When the point defect P_Se (site 6 of 6) in titanium tin tantalum selenide TiSnTaSe₆ (space group P3m1) (1-in-24 replacement) is calculated with r2SCAN+D3(BJ), the density of states within about 0.4 eV of the Fermi level is 0.307 states/eV per atom.
When the point defect Sn_Cr (site 2 of 2) in rhodium chromium sulfide RhCr₃S₆ (space group R-3) (1-in-9 replacement) is calculated with HSE06, the density of states within about 0.4 eV of the Fermi level is 0.088 states/eV per atom, the spin polarisation near the Fermi level is -81.42 %, the net spin moment of the cell is 5 μB and the largest spin moment on one atom is 3.182 μB.
When the neutral point defect Va_Ir (next to 4 Ir and 6 Zn) in intermetallic SrIr₅Zn₇ (space group C2) (calculated in a cell of 26 atoms) is calculated with HSE06, the density of states within about 0.4 eV of the Fermi level is 0.353 states/eV per atom.
We ran r2SCAN+rVV10 on the point defect La_U in intermetallic UV₂ (space group Fd-3m) (1-in-8 replacement) and found that its density of states within about 0.4 eV of the Fermi level is 1.617 states/eV per atom.
When the point defect As_Ti (site 2 of 2) in D024 Pd₃Ti (1-in-12 replacement) is calculated with PBEsol, the density of states within about 0.4 eV of the Fermi level is 0.419 states/eV per atom.
We ran rev-vdW-DF2 on the point defect Mo_Pd (site 2 of 2) in intermetallic Pd₂Al (space group Pnma) (dopant: Mo, 12.5%) and found that its density of states within about 0.4 eV of the Fermi level is 0.555 states/eV per atom.
When Rb incorporated on the K sublattice in scheelite-type KO4Ru (substituted fraction x = 1/4) is calculated with HSE06, the density of states within about 0.4 eV of the Fermi level is 0.006 states/eV per atom, the net spin moment of the cell is 4 μB and the largest spin moment on one atom is 0.446 μB.
When the zirconium titanium nitride Zr₅Ti₃N₈ (space group P4/mmm) is calculated with r2SCAN+rVV10, the density of states within about 0.4 eV of the Fermi level is 0.373 states/eV per atom.
When Sc substituting for Nb (4-fold site) in Nb5Si3 (space group Fmmm) (1 in 20) is calculated with r2SCAN, the density of states within about 0.4 eV of the Fermi level is 0.342 states/eV per atom.
We ran r2SCAN+D3(BJ)-ATM on the neutral point defect Au_Hf in hafnium gold nitride Hf₃AuN (space group Pm-3m) (calculated in a cell of 40 atoms) and found that its density of states within about 0.4 eV of the Fermi level is 0.497 states/eV per atom.
We ran PBEsol on the point defect Ge_C (site 2 of 4) in titanium niobium aluminum carbide TiNb₇Al₄C₄ (space group P3m1) (dopant: Ge, 25%) and found that its density of states within about 0.4 eV of the Fermi level is 0.474 states/eV per atom.
We ran LDA on the point defect Hg_Al (site 5 of 5) in intermetallic Ni₂Al₉ (space group P2₁/c) (1-in-36 replacement) and found that its density of states within about 0.4 eV of the Fermi level is 0.323 states/eV per atom.
When Co4Pt3Pd (space group P4/mmm) is calculated with r2SCAN, the density of states within about 0.4 eV of the Fermi level is 0.846 states/eV per atom, the spin polarisation near the Fermi level is -64.91 % and the largest spin moment on one atom is 2.171 μB.
We ran HSE06 on the point defect Li_Mg in intermetallic Mg₂Pd₃Sn₃ (space group P6₃/mcm) (1-in-8 replacement) and found that its density of states within about 0.4 eV of the Fermi level is 0.281 states/eV per atom.
We ran HSE06 on Ir substituting for Co in CoSn2 (space group I4/mcm) (1 in 8) and found that its density of states within about 0.4 eV of the Fermi level is 0.308 states/eV per atom.
When the magnesium cadmium telluride MgCdTe₂ (space group P4/mmm) is calculated with r2SCAN, the density of states within about 0.4 eV of the Fermi level is 0.309 states/eV per atom and the energy of mixing from CdTe and MgTe in the Fm-3m structure is 11.09 meV/atom.
When Cd substituting for Mg in Mg4CuGa (space group I422) (1 in 16) is calculated with r2SCAN, the density of states within about 0.4 eV of the Fermi level is 0.350 states/eV per atom.
When the point defect Pb_Ta in intermetallic TaPd₂ (space group Immm) (1-in-9 replacement) is calculated with r2SCAN, the density of states within about 0.4 eV of the Fermi level is 0.556 states/eV per atom.
When Ti substituting for Ga in D03 Fe3Ga (space group Fm-3m) (1 in 8) is calculated with r2SCAN+rVV10 (remark: doubtful), the density of states within about 0.4 eV of the Fermi level is 0.675 states/eV per atom, the spin polarisation near the Fermi level is -48.50 %, the net spin moment of the cell is 59.66 μB and the largest spin moment on one atom is 2.738 μB.
We ran r2SCAN on AlGa₃P₂Sb₂ (space group Cm) and found that its density of states within about 0.4 eV of the Fermi level is 0.040 states/eV per atom.
When the neutral point defect La_Al in lanthanum gold aluminum silicide La₃AuAl₃Si₂ (space group P31m) (calculated in a cell of 27 atoms) is calculated with OFR2, the density of states within about 0.4 eV of the Fermi level is 0.555 states/eV per atom.
We ran HISS on Si substituting for Ge in SrLaAuGe (space group F-43m) (1 in 8) and found that its density of states within about 0.4 eV of the Fermi level is 0.209 states/eV per atom.
When the point defect Al_Zn (site 3 of 3) in intermetallic Sr₄PdZn₃ (space group Pmm2) (1-in-12 replacement) is calculated with HSE06, the density of states within about 0.4 eV of the Fermi level is 0.581 states/eV per atom.
We ran r2SCAN on the neutral point defect Yᵢ in yttrium zirconium arsenide YZrAs (space group I4/mmm) (calculated in a cell of 30 atoms) and found that its density of states within about 0.4 eV of the Fermi level is 0.689 states/eV per atom.
We ran r2SCAN+rVV10 on the neutral point defect W_Zr (site 3 of 3) in zirconium tungsten aluminum carbide Zr₃W₃Al₂C₄ (space group P3m1) (calculated in a cell of 48 atoms) and found that its density of states within about 0.4 eV of the Fermi level is 0.404 states/eV per atom.
When the neutral point defect Va_Pt in intermetallic NbMo₅Pt₂ (space group P-4m2) (calculated in a cell of 32 atoms) is calculated with OFR2, the density of states within about 0.4 eV of the Fermi level is 1.029 states/eV per atom.
We ran r2SCAN+rVV10 on the point defect Cr_Mo (site 1 of 2) in intermetallic TaW₄Mo₃ (space group Pmmm) (1-in-12 replacement) and found that its density of states within about 0.4 eV of the Fermi level is 0.424 states/eV per atom.
When the point defect Ge_In in intermetallic MgLaZn₂In (space group I-4m2) (1-in-5 replacement) is calculated with PBEsol, the density of states within about 0.4 eV of the Fermi level is 0.509 states/eV per atom.
We ran r2SCAN on intermetallic V₃NiPt (space group Cmcm) and found that its density of states within about 0.4 eV of the Fermi level is 0.854 states/eV per atom.
When the neutral point defect W_Mo (site 1 of 3) in intermetallic NbWMo₆ (space group P4/mmm) (calculated in a cell of 32 atoms) is calculated with OFR2, the density of states within about 0.4 eV of the Fermi level is 0.511 states/eV per atom.
When the neutral point defect Va_B in gadolinium ruthenium boride GdRu₃B₂ (space group P6/mmm) (calculated in a cell of 36 atoms) is calculated with PBEsol, the density of states within about 0.4 eV of the Fermi level is 0.755 states/eV per atom, the spin polarisation near the Fermi level is 4.78 %, the net spin moment of the cell is 40.72 μB and the largest spin moment on one atom is 7.012 μB.
When the gadolinium palladium oxide GdPd₂O₄ (space group I4₁/a) is calculated with r2SCAN, the density of states within about 0.4 eV of the Fermi level is 0.483 states/eV per atom, the spin polarisation near the Fermi level is 3.63 % and the largest spin moment on one atom is 6.931 μB.